Simulation summary

LiAc2NbO6 (space group P21/c, monoclinic)
functional: DFT-r2SCAN
electron DOS mass m_de: 2.0 m0
effective conduction band density of states (300 K): 7e+19 per cm³
energy difference between the first and second conduction bands: 0.17 eV
hole effective mass m_p*: 4.6 m0
density-of-states mass m_d* for holes: 7.6 m0
effective density of states at the valence band edge at 300 K: 5.3e+20 per cm³

Cs3Tl3SrBr8 (space group R-3m, rhombohedral)
functional: r²SCAN+rVV10
electron DOS mass m_de: 0.56 m0
effective conduction band density of states (300 K): 1e+19 per cm³
energy difference between the first and second conduction bands: 0.36 eV
hole effective mass m_p*: 1.8 m0
density-of-states mass m_d* for holes: 3.7 m0
effective density of states at the valence band edge at 300 K: 1.8e+20 per cm³

YAgSn2S4 (space group P2/m, monoclinic)
functional: DFT-r2SCAN
electron DOS mass m_de: 1.1 m0
effective conduction band density of states (300 K): 2.8e+19 per cm³
energy difference between the first and second conduction bands: 0.30 eV
hole effective mass m_p*: 0.40 m0
density-of-states mass m_d* for holes: 0.97 m0
effective density of states at the valence band edge at 300 K: 2.4e+19 per cm³

K2TlInTe4 (space group I-42m, tetragonal)
functional: r²SCAN+rVV10
electron DOS mass m_de: 0.25 m0
effective conduction band density of states (300 K): 3.2e+18 per cm³
energy difference between the first and second conduction bands: 2.17 eV
hole effective mass m_p*: 0.70 m0
density-of-states mass m_d* for holes: 1.9 m0
effective density of states at the valence band edge at 300 K: 6.7e+19 per cm³

Li6Si2O7 (space group P-421m, tetragonal)
functional: DFT-r2SCAN
electron DOS mass m_de: 0.65 m0
effective conduction band density of states (300 K): 1.3e+19 per cm³
energy difference between the first and second conduction bands: 2.08 eV
hole effective mass m_p*: 9.0 m0
density-of-states mass m_d* for holes: 13 m0
effective density of states at the valence band edge at 300 K: 1.1e+21 per cm³

KScCrCl6 (space group C2/c, monoclinic)
functional: r²SCAN+U+rVV10
electron DOS mass m_de: 14 m0
effective conduction band density of states (300 K): 1.3e+21 per cm³
energy of the next same-spin conduction band above the lowest conduction band: 0.00 eV
spin splitting between the conduction band edges: 0.50 eV
hole effective mass m_p*: 48 m0
density-of-states mass m_d* for holes: 11 m0

CsSr2Cl5 (space group Immm, orthorhombic)
functional: r²SCAN+rVV10
electron DOS mass m_de: 0.78 m0
effective conduction band density of states (300 K): 1.7e+19 per cm³
energy difference between the first and second conduction bands: 0.61 eV
hole effective mass m_p*: 12 m0
density-of-states mass m_d* for holes: 11 m0
effective density of states at the valence band edge at 300 K: 9.4e+20 per cm³

MnIn2TeO8 (space group Cmmm, orthorhombic)
functional: r²SCAN+U
electron DOS mass m_de: 5.4 m0
effective conduction band density of states (300 K): 3.1e+20 per cm³
energy of the next same-spin conduction band above the lowest conduction band: 0.61 eV
hole effective mass m_p*: 3.1 m0
density-of-states mass m_d* for holes: 2.8 m0
effective density of states at the valence band edge at 300 K: 1.2e+20 per cm³

KLi2Cu3As2 (space group R-3m)
functional: DFT-r2SCAN
electron DOS mass m_de: 0.34 m0
effective conduction band density of states (300 K): 5e+18 per cm³
energy difference between the first and second conduction bands: 0.59 eV
hole effective mass m_p*: 0.37 m0
density-of-states mass m_d* for holes: 0.68 m0
effective density of states at the valence band edge at 300 K: 1.4e+19 per cm³

Ba5Ga4Se10 (space group Fmm2)
functional: r²SCAN+rVV10
electron DOS mass m_de: 1.1 m0
effective conduction band density of states (300 K): 2.9e+19 per cm³
energy difference between the first and second conduction bands: 0.27 eV
hole effective mass m_p*: 1.9 m0
density-of-states mass m_d* for holes: 3.0 m0
effective density of states at the valence band edge at 300 K: 1.3e+20 per cm³

C17H18O2 (space group P21, monoclinic)
functional: r²SCAN+rVV10
electron DOS mass m_de: 7.3 m0
effective conduction band density of states (300 K): 4.9e+20 per cm³
energy difference between the first and second conduction bands: 0.00 eV
density-of-states mass m_d* for holes: 20 m0
effective density of states at the valence band edge at 300 K: 2.2e+21 per cm³
splitting of the top two valence bands: 0.00 eV

SnMoF5 (space group C2/c, monoclinic)
functional: r²SCAN+U
electron DOS mass m_de: 1.2 m0
effective conduction band density of states (300 K): 3.1e+19 per cm³
energy of the next same-spin conduction band above the lowest conduction band: 0.38 eV
hole effective mass m_p*: 4.1 m0
density-of-states mass m_d* for holes: 4.4 m0
effective density of states at the valence band edge at 300 K: 2.3e+20 per cm³